Simulation summary

| Formula | System | Method | Remark | Result |
|---|---|---|---|---|
| C on S's site beside C on S's site in the same plane in free-standing monolayer 2H-MoS2 | - | r²SCAN+rVV10 | such values missed their lab check | transition level above valence band (+1/0) -0.28 eV; transition level below conduction band (+1/0) 2.05 eV; transition level relative to the vacuum level (+1/0) -6.44 eV; transition level above valence band (0/-1) 1.22 eV; transition level below conduction band (0/-1) 0.55 eV; transition level relative to the vacuum level (0/-1) -4.94 eV |
| an extra Ru atom in amorphous Zn2SiO4 | mean over cells' lowest sites | HSE06 on r²SCAN geometries | not checked against measurements; a learned potential made the glass; charge or spin leaves the guest in some cells; an electronic state is unsure; inside a band | transition level above valence band (0/-1) 4.28 eV |